Calculations on a Ga atom (bonded to 4 O at 1.82 to 1.86 Å) (the higher in coupling of 2 such) in amorphous mixed oxide of indium, gallium and zinc in the atomic proportions 2:1:2 (defect-free, melt-quenched sample 5) with HSE06 on r2SCAN geometries (remark: such values missed their lab check; a learned potential made the glass) yield a gallium-71 quadrupolar coupling C_Q of 14.1 MHz.

With PBEsol (partly with r2SCAN force constants) + T-matrix, we obtain for interstitial H in zinc-blende GaAs in F-43m (charge +1) (remark: not checked against measurements; the defect's scattering is probably a little low; a charged defect's resonance can depend on the cell's size; from a small supercell, whose images affect the defect strongly; rough, as an atom is too loosely held to be harmonic) a frequency of the lowest phonon-scattering resonance, sharp or broad, determined from scattering phase shifts of 1.5 THz.

Calculations on Ta-doped rutile GeO2 (P42/mnm) with 2.08% of the Ge sites substituted (7.5×10²⁰ cm⁻³) (regularly spaced neutral dopants, constrained to the pristine r2SCAN cell, no SO coupling) with TASK on r2SCAN geometries (remark: not checked against measurements) yield an impurity scattering potential for electrons (rms matrix element times cell volume) at q = 0.62 Å⁻¹ and 1.07 eV from the conduction band edge of 22 eV Å³.

With HISS, we obtain for a regular Si-Si bond with added OH near the interface of SiO2 on Si(001) (model 2) (1.9 angstroms inside the silicon from interface 1) (remark: one site in one model; a lower structure may be missing; not checked against measurements) a binding energy of OH at the defect relative to a free OH radical (positive if bound), same charge +1 before and after of 5.99 eV, a ΔEb (positive if bound) relative to a free OH radical for EF = E_VBM(Si) of 4.66 eV, a binding energy of OH relative to the free radical (positive = bound), Fermi energy at the Si gap centre of 3.96 eV and an energy to remove the bound OH as a free radical, with EF at the CBM of Si of 3.26 eV.

Calculations on an O atom (bonded to 3 In; 2.77 Å from the defect) at an O vacancy holding two H (charge 0; as two H on metals; the missing O was bonded to 2 In and 2 Ga; nearest metals Ga at 2.2 Å, Ga at 2.2 Å, In at 2.3 Å, In at 2.8 Å and In at 3.4 Å) in amorphous indium gallium oxide with an atomic In:Ga ratio of 1:1 with DFT (r2SCAN) (remark: such values missed their lab check; a learned potential made the glass) yield a ¹⁷O quadrupolar coupling constant C_Q of -3.26 MHz and an electric field gradient asymmetry parameter of 0.87.

With rev-vdW-DF2, we obtain for Mo(C6H6)(CO)3 adsorbed on Mo(110) precovered with 9.1 O per nm² (1.75 nm² cell) a net Bader charge of the adsorbate of -2.29 e, a ΔΦ (after minus before adsorption) of -1.00 eV and an ω_max of the adsorbate (harmonic) of 3120 cm⁻¹.

Calculations on the vacancy–vacancy complex (V_Zn–V_Zn) in ZnSe (lowest-energy configuration for each charge state) with DFT (r2SCAN) (remark: the pair may not be bound; not checked against measurements) yield a lowest eigenvalue of the elastic dipole tensor in charge state -3, with the Fermi level at the VBM (positive for lattice expansion) of -10.9 eV, a middle eigenvalue of the elastic dipole tensor, charge state -3, EF at the valence band maximum (positive for lattice expansion) of -8.0 eV and a P_max(q = -3, EF = E_VBM), largest eigenvalue of the elastic dipole tensor (positive = expansion) of -6.9 eV.

With r2SCAN on HSE06 geometries, we obtain for the vacancy–Si complex (V_La–Si_La) in hexagonal La2O3 (charge -1, spin 1/2, about C1 symmetry, nucleus: La with 7 O at 2.37 to 3.04 Å, 3.04 Å from the atom with the most spin) (remark: this charge is never the stable one) a Voronoi spin population of the atom of -0.001 electrons.

Calculations on Mn substituting for Ti at the (101) twin boundary in C54 TiSi2 (1.24 solute atoms per nm², with a the shortest axis and c the longest) with PBEsol + Landauer transport (remark: the same calculation in r2SCAN missed its lab check on pure metals' clean boundaries; what a magnetic solute adds depends strongly on the functional; the functionals differ on the solute's moment; may not be converged; its magnetic state is unsure) yield a spin-up RA product of 2.99 fΩ m² and a spin-down specific resistance of 2.99 fΩ m².

Calculations on Ta on the Ga site (Ta_Ga) in GaN (charge +1, spin 1/2, about Cs symmetry, nucleus: Ga with 4 N at 1.93 to 1.97 Å, 3.28 Å from the atom with the most spin, mean of 2 alike) with DD-PBE0 on HSE06 geometries yield a ⁶⁹Ga quadrupolar coupling constant CQ of 12.5 MHz and a Voronoi spin population of the atom of 0.008 electrons.

Calculations on the reaction Ge-Se + H2S → Ge-SH + H-Se of one molecule with one Ge-Se bond in amorphous phase of GeSe2 (before the molecule approaches to attack Ge with 2 Se neighbours, at one 2.44 Å bond chosen for a low-lying transition state, the departing Se joined to 2 Ge at 94° to the bond) with r2SCAN+rVV10 (remark: a learned potential made the glass) yield a net Bader charge of the germanium atom under attack of 0.70 e and a QTAIM charge of the leaving Se atom of -0.53 e.

Calculations on an N atom (in C12H30MoN4; bonded to 2 C and Mo) of reacted Mo(NtBu)2(NMe2)2 (split into C10H24MoN3 (on W) and C2H6N (on W)) on bare W(110) surface (surface coverage 0.67 nm⁻²) with r2SCAN+rVV10 (remark: other products may be lower) yield a d(N–C) of 1.45 Å, a d(N–Mo) of 1.99 Å and a vertical offset Δz from the highest non-H atom of the pre-adsorption surface of 3.6 Å.

Calculations on the gas-phase formation of SnClI and SiH2ClI from SnCl2 and SiH2I2 via ligand exchange with transition-state theory with Eckart tunneling on PBE0-D3(BJ)//ωB97X-D3(BJ) (remark: not checked against measurements) yield a log10(k∞/cm³ molecule⁻¹ s⁻¹) at 100 °C of -19.0, a log10(k∞/cm³ molecule⁻¹ s⁻¹) at 200 °C of -18.2, a log10(k∞/cm³ molecule⁻¹ s⁻¹) at 300 °C of -17.7 and a log10(k∞/cm³ molecule⁻¹ s⁻¹) at 400 °C of -17.3.

With RPBE on r2SCAN geometries, we obtain for Li diffusion by exchange with a vacancy in hexagonal Pd2Si in P-62m, hexagonal (on the Pd sublattice, in a pair with one Pd vacancy) (remark: the same calculation in r2SCAN missed its lab check; the whole cell distorts, so it may depend on the cell's size) an Ea for diffusion at constant cv of 1.03 eV.

Calculations on the etch step Cl2(g) → Cl (on 1 Al) + Cl (on 1 O), with the surface's Al-O formed (Cl2 breaking its Cl-Cl bond) on bare amorphous Al2O3 (1.11 nm² cell) with r2SCAN+rVV10 (remark: one patch of a glass that a learned potential made) yield a zero-point energy term ΔZPE in the reaction barrier from the adsorbed state of -0.01 eV, a ZPE correction to ETS (referenced to the separated reactants) of 0.01 eV, a zero-point contribution to the adsorption energy of the reactant of 0.02 eV and a ΔZPE of reaction, from isolated reactants to product of 0.03 eV.

With r2SCAN+rVV10, we obtain for a C atom (bonded to 2 H and 2 C; one of 2 alike) of intact adsorbed BuPO3H2 on bare Ru(0001) surface (surface coverage 0.63 nm⁻²) a smallest bond length d(C–H) of 1.10 Å, a distance from C to its farthest bonded H neighbor of 1.11 Å, a bonded C–C distance of 1.52 Å and a vertical offset Δz from the highest non-H atom of the pre-adsorption surface of 3.4 Å.